WSSe (Pm), freestanding sheet, 4-layer; HISS (remark: doubtful); electron affinity: 3.9 eV
tetragonal zircon BiVO₄(1 0 0) (I4₁/amd), 11.0 Å thick layer; DFT-PBEsol; electron affinity: 5.0 eV
RbKAuAs(1 1 0) (Ama2), 4.9 Å thick layer; DFT (r2SCAN); electron affinity: 2.0 eV
Sn₄Ge₄Se₅Te₃ (Pm), freestanding sheet, 1-layer-thick film; DFT (LDA) (remark: doubtful); electron affinity: 3.9 eV
Cd₂ZnSe₃(1 1 0) (Cmc2₁), 4.1 Å thick layer; DFT-PBEsol; electron affinity: 3.6 eV
SrHfSb₂(112̄0) (R3̄m), 8.4 Å thick layer; DFT (r2SCAN); electron affinity: 3.5 eV
BiGaO₃(0 1 0) (Pmc2₁), 17.6 Å thick layer; HISS; electron affinity: 3.5 eV
InGa₄P₂Sb₃(112̄0) (R3m), 8.4 Å thick layer; DFT-PBEsol; electron affinity: 4.0 eV